Q: What does MACE-MPA-0 (machine-learned potential) give for Ta2Co2GeSi (Pmc21)?
A: The Hill shear modulus is 113.7 GPa, the Young's modulus (Voigt–Reuss–Hill average) is 297.1 GPa, the isotropic Poisson ratio (VRH) is 0.306, the aggregate compressional wave velocity VP is 5.889 km/s, the polycrystalline shear wave velocity is 3.110 km/s and the Debye temperature derived from elastic moduli is 433.0 K.